DFT results

Within r²SCAN, trigonal In2GaAl3As6 in P31m, No. 157 is found to have a lattice constant a of 7.105 Å and a lattice constant c of 6.748 Å.